Formula; Case; Functional; Shortest Fe-C distance to the leaving ligand in the reactant [angstrom]; Longest Fe-C(leaving ligand) distance in the reactant geometry [angstrom]; Total WMBO to the leaving ligand; Bader charge of the leaving ligand in the reactant [e]; non-ZPE-corrected dissociation energy to fragments in their unrelaxed geometries [kJ/mol]
the gas-phase reaction Fe(C4H6)(CO)3 → Fe(CO)3 + butadiene; C4H6: butadiene; PBE0-D3(BJ); 2.039; 2.081; 1.48; -0.27; 431